Computed values

Crystal; Case; Functional; Remark; Result
N-Si2Al dangling bond near the polar Al0.25Ga0.75N/Si3N4 interfaces; 1.1 Å into the amorphous Si3N4 from interface 1, the metal face, (0001), of Al0.25Ga0.75N against Si3N4, Fermi level at the VBM of Al0.25Ga0.75N, against H2 molecules; HSE06 hybrid DFT; "one site in one model; not checked against measurements"; formation energy of the charge state -1 defect from the hydrogen-passivated site 3.34 eV
Si dangling-bond defect of the N_2O≡Si type near the interface of Si4O5N2 on Si(001); depth 1.9 Å in a-Si4O5N2 from interface 1, Fermi level at the Si valence-band maximum, referenced to H2 molecules; r2SCAN meta-GGA; "one site in one model; not checked against measurements"; "formation energy of the charge state +1 defect from the hydrogen-passivated site 1.08 eV; formation energy of the charge state 0 defect from the hydrogen-passivated site 1.77 eV; formation energy of the charge state -1 defect from the hydrogen-passivated site 3.13 eV"
a Si dangling bond (backed by two Si and one Ge) near the interface of HfO2/SiO2 on Si0.5Ge0.5(001) strained to Si; 0.6 Å into the Si0.5Ge0.5 from interface 1, the upper (001) face of Si0.5Ge0.5 against SiO2, Fermi level at the VBM of Si0.5Ge0.5, against H2 molecules; HISS; "one site in one model; not checked against measurements"; "formation energy of the charge state +1 defect from the hydrogen-passivated site 1.47 eV; formation energy of the charge state 0 defect from the hydrogen-passivated site 1.25 eV; formation energy of the charge state -1 defect from the hydrogen-passivated site 1.87 eV"
Si(001) with a nitrided SiO2 layer; Si dangling bond (backed by three Si, a centre of the Pb family) near the interface, d = 1.0 Å into Si from interface 1, εF at EV of Si, vs. H2 molecules; r2SCAN meta-GGA; "one site in one model; not checked against measurements"; "formation energy of the charge state 0 defect from the hydrogen-passivated site 0.90 eV; formation energy of the charge state -1 defect from the hydrogen-passivated site 1.72 eV"
dangling bond of O3≡Si• type near the SiO2/Si0.5Ge0.5(001) interface (Si0.5Ge0.5 strained to Si); 3.2 Å into the amorphous SiO2 from interface 2, Fermi level at the VBM of Si0.5Ge0.5, against H2 molecules; r2SCAN meta-GGA; "one site in one model; not checked against measurements"; "formation energy of the charge state +1 defect from the hydrogen-passivated site 2.64 eV; formation energy of the charge state 0 defect from the hydrogen-passivated site 1.88 eV; formation energy of the charge state -1 defect from the hydrogen-passivated site 2.62 eV"
Ge3≡Ge• dangling bond near the Al2O3/Ge(001) interface; 0.5 Å into the Ge from interface 2, the lower (001) face of Ge against Al2O3, Fermi level at the VBM of Ge, against H2 molecules; HSE06 hybrid DFT; "one site in one model; not checked against measurements"; "formation energy of the charge state +1 defect from the hydrogen-passivated site 1.04 eV; formation energy of the charge state 0 defect from the hydrogen-passivated site 0.71 eV; formation energy of the charge state -1 defect from the hydrogen-passivated site 0.79 eV"
O dangling bond (backed by one Si) near the interface of SiO2 on Si0.75Ge0.25(110) strained to Si; 5.8 Å into the amorphous SiO2 from interface 1, Fermi level at the VBM of Si0.75Ge0.25, against H2 molecules; HISS; "one site in one model; not checked against measurements"; "formation energy of the charge state 0 defect from the hydrogen-passivated site 3.24 eV; formation energy of the charge state -1 defect from the hydrogen-passivated site 2.79 eV"
Si3≡Si• dangling bond near the HfO2/Si(001) interface; 0.6 Å into the Si from interface 1, the upper (001) face of Si against HfO2, Fermi level at the VBM of Si, against H2 molecules; HSE06 hybrid DFT; "one site in one model; a nearby site is lower; a lower state of another sort isn't counted; not checked against measurements"; formation energy of the charge state +1 defect from the hydrogen-passivated site 0.97 eV